Computed values

B2 NbRu [Pm-3m] was studied in DFT (r2SCAN), where its heat of formation equals -0.21 eV atom⁻¹. Within DFT (PBEsol), IrPt3Si4 [Pm] is found to have a heat of formation of -0.77 eV atom⁻¹. Within DFT (PBE), HfTi3Si2Ge2 [Pm] is found to have a heat of formation of -0.66 eV atom⁻¹. Fe2Co3Ni3 [P4mm] was studied in DFT (PBEsol) (remark: doubtful: it includes the strain energy of another functional's geometry), where its heat of formation equals -0.02 eV atom⁻¹. Within DFT (LDA), SrSeS [Cc] is found to have a heat of formation of -1.47 eV atom⁻¹. Within PBE+D3(BJ), AuAlCl4 [R-3m] is found to have a heat of formation of -0.54 eV atom⁻¹. Within DFT (PBE), FeCoCuPb [F-43m] is found to have a heat of formation of 0.41 eV atom⁻¹. Within MACE-MPA-0+D3(BJ) (machine-learned potential), HfTiSe4 [I41/amd] is found to have a heat of formation of -0.86 eV atom⁻¹. CdTaVO6 [P-1] (ordered P-1 structure with 67% unlike-atom pairs) was studied in DFT (PBEsol), where its heat of formation equals -2.34 eV atom⁻¹. WGa2 [P63/mmc] was studied in MACE-MPA-0 (machine-learned potential), where its heat of formation equals 0.52 eV atom⁻¹. In4Cl3Br [P4/mmm] was studied in DFT (LDA) (remark: doubtful: it includes the strain energy of another functional's geometry), where its heat of formation equals -0.83 eV atom⁻¹. PtNi3GeSi3 [Pm] was studied in DFT (PBEsol), where its heat of formation equals -0.56 eV atom⁻¹. Fe3CoPtNi [P4mm] was studied in SevenNet-l3i5 (machine-learned potential), where its heat of formation equals -0.14 eV atom⁻¹. Within DFT (PBEsol), ZrSiGe2 [P-4m2] is found to have a heat of formation of 0.34 eV atom⁻¹. Ni3GeS4O [P-6m2] was studied in DFT (PBE), where its heat of formation equals -0.23 eV atom⁻¹. Within DFT (PBEsol), Hf3Al3C5 [P63/mmc] is found to have a heat of formation of -0.61 eV atom⁻¹. Within PBE+D3(BJ), Hf2Se3Te [P-3m1] (P3m1 order with 12% unlike pairs) is found to have a heat of formation of -1.20 eV atom⁻¹. Within DFT (PBEsol), zincblende SiGe is found to have a heat of formation of 0.01 eV atom⁻¹. Within PBE+U, CsRb2Ni3F9 [R-3m] is found to have a heat of formation of -2.63 eV atom⁻¹. Ga2NP [P3m1] was studied in PBE+D3(BJ) (remark: doubtful: it includes the strain energy of another functional's geometry), where its heat of formation equals -0.20 eV atom⁻¹. Within DFT (PBEsol), VReS2Se2 [P3m1] (remark: doubtful: it includes the strain energy of another functional's geometry) is found to have a heat of formation of -0.57 eV atom⁻¹. Au2Pd2SnSb [Pmm2] was studied in MACE-MPA-0 (machine-learned potential) (remark: doubtful: it relaxed to a cell whose proportions differ from the given one's by over 8%), where its heat of formation equals -0.06 eV atom⁻¹. Within PBE+U, Ca2VOsO6 [P21/c] is found to have a heat of formation of -2.58 eV atom⁻¹. InGaAl3As5 [Imm2] was studied in revPBE+D3(BJ) (remark: doubtful: it includes the strain energy of another functional's geometry), where its heat of formation equals -0.30 eV atom⁻¹.